{"compound": "bare cubic TaN(100), distorted", "system": "surface Ta atom (bonded to 5 N, and to Si of the adsorbate; 0.6 Å below the adsorbate-free surface's top heavy atom) beside reacted SiH2I2 (split into H2ISi (on Ta) and I (on Ta)), coverage 0.65 per nm²", "method": "r2SCAN on r2SCAN+rVV10 geometries", "remark": "the thin slab distorts; the surface is metastable, as it has a lower form; other products may be lower", "Q_Bader of Ta (ground state) [e]": 1.82, "Bader charge on Ta in the core-hole state, including the charge of the hole [e]": 1.28}
{"compound": "0.25 ML O(hcp)/Ru(0001)-(2×2)", "system": "Ta atom (bonded to 5 N) of intact adsorbed Ta(NMe2)5, coverage 0.99 per nm²", "method": "r2SCAN on r2SCAN+rVV10 geometries", "Q_Bader of Ta (ground state) [e]": 2.57, "Bader charge on Ta in the core-hole state, including the charge of the hole [e]": 2.22, "core-hole-induced increase in the adsorbate's Bader electron count (overestimates CT)": 0.68}
{"compound": "bare Ta(110) slab", "system": "surface Ta atom (bonded to 10 Ta, and to C of the adsorbate; 0.1 Å above the adsorbate-free surface's top heavy atom) beside reacted acetic acid (split into C2H3O (on Ta) and OH (on Ta)), coverage 0.81 per nm²", "method": "r2SCAN on r2SCAN+rVV10 geometries", "remark": "other products may be lower", "Q_Bader of Ta (ground state) [e]": 0.24, "Bader charge on Ta in the core-hole state, including the charge of the hole [e]": -0.45}
{"compound": "α-cristobalite SiO2(101) with 4.9 Q³ silanols/nm²", "system": "Ta atom (in C10H29N4Ta; bonded to 4 N, and to O of the surface) of reacted Ta(NtBu)(NMe2)3 (turned into C10H29N4Ta (with H2 from the slab, on O)), coverage 0.61 per nm²", "method": "r2SCAN on r2SCAN+rVV10 geometries", "remark": "other products may be lower", "Q_Bader of Ta (ground state) [e]": 2.51, "Bader charge on Ta in the core-hole state, including the charge of the hole [e]": 2.31, "core-hole-induced increase in the adsorbate's Bader electron count (overestimates CT)": 0.21}